* Rb3Ag2PbCl9 [P-3m1, No. 164]: r2SCAN+rVV10 bare plasma frequency ωpl 1.83 eV, root-mean-square Fermi velocity 3.31 ×10⁵ m/s, ρλ 50.6 ×10⁻¹⁶ Ω m², minimum plasma energy ħω_p 1.59 eV, maximum plasma frequency 1.94 eV, product of resistivity and electron mean free path along the most favourable axis 46.2 ×10⁻¹⁶ Ω m²
* MgPt5Sb [P4/mmm]: DFT-r2SCAN bare plasma frequency ωpl 4.43 eV, root-mean-square Fermi velocity 5.42 ×10⁵ m/s, ρλ 16.0 ×10⁻¹⁶ Ω m², minimum plasma energy ħω_p 4.43 eV, maximum plasma frequency 4.44 eV, product of resistivity and electron mean free path along the most favourable axis 15.2 ×10⁻¹⁶ Ω m²